Calculated properties

1. Ni<sub>9</sub>Ta<sub>2</sub>Y in #166, neutral vacancy on the nickel sublattice (V<sub>Ni</sub>) (10-fold site), 36-atom cell, μ<sub>i</sub> = μ<sub>i</sub>(pure element): hybrid DFT (HSE06) (remark: doubtful: it includes the strain energy of another functional's geometry) defect formation energy 1.54 eV
2. Sc2InN3 in P2/m, neutral In-on-Sc antisite (site 1 of 3), 24-atom cell, from the pure elements: DFT (r2SCAN) defect formation energy 4.49 eV
3. CaLaGaSi in Amm2, neutral Si interstitial, 28-atom cell, from the pure elements: DFT (r2SCAN) defect formation energy 1.21 eV
4. Ag<sub>3</sub>Na<sub>2</sub>KP<sub>2</sub> in #166, neutral interstitial hydrogen (H<sub>i</sub>), 32-atom cell, μ<sub>i</sub> = μ<sub>i</sub>(pure element): AM05 (remark: doubtful: it includes the strain energy of another functional's geometry) defect formation energy 0.84 eV
5. Pd<sub>4</sub>Nb in #87, neutral vacancy on the niobium sublattice (V<sub>Nb</sub>), niobium-rich, 40 atoms/cell: DFT (PBEsol) defect formation energy 3.43 eV
6. Pt<sub>2</sub>SnHfSe<sub>8</sub> in #12, neutral hafnium on the platinum site (Hf<sub>Pt</sub>), 24-atom cell, μ<sub>i</sub> = μ<sub>i</sub>(pure element): OFR2 (remark: doubtful: it includes the strain energy of another functional's geometry) defect formation energy -2.03 eV
7. GaPd<sub>2</sub>Mn in #123, neutral gallium on the palladium site (Ga<sub>Pd</sub>), 32-atom cell, μ<sub>i</sub> = μ<sub>i</sub>(pure element): hybrid DFT (HSE06) (remark: doubtful: it includes the strain energy of another functional's geometry) defect formation energy 1.65 eV
8. Ir<sub>5</sub>CrMo<sub>2</sub> in #38, neutral molybdenum on the iridium site (Mo<sub>Ir</sub>) (site 2 of 3), 32-atom cell, μ<sub>i</sub> = μ<sub>i</sub>(pure element): DFT (r2SCAN) defect formation energy 0.84 eV
9. Tl<sub>3</sub>BO<sub>3</sub> in #176, neutral vacancy on the boron sublattice (V<sub>B</sub>), 28-atom cell, μ<sub>i</sub> = μ<sub>i</sub>(pure element): r2SCAN+rVV10 (remark: doubtful: it includes the strain energy of another functional's geometry) defect formation energy 9.16 eV
10. Sr<sub>7</sub>Ba<sub>2</sub> in #162, neutral strontium on the barium site (Sr<sub>Ba</sub>), barium-rich, 27 atoms/cell: SevenNet-l3i5+D3(BJ) (machine-learned potential) defect formation energy 0.06 eV
11. Ni<sub>5</sub>Ir in #38, neutral vacancy on the iridium sublattice (V<sub>Ir</sub>), nickel-rich, 36 atoms/cell: DFT (r2SCAN) defect formation energy 1.56 eV
12. ordered Hf<sub>0.25</sub>Zr<sub>0.75</sub>SSe in #156, neutral vacancy on the selenium sublattice (V<sub>Se</sub>) (next to 1 Hf and 2 Zr), 36-atom cell, μ<sub>i</sub> = μ<sub>i</sub>(pure element): DFT (LDA) (remark: doubtful: it includes the strain energy of another functional's geometry) defect formation energy 2.61 eV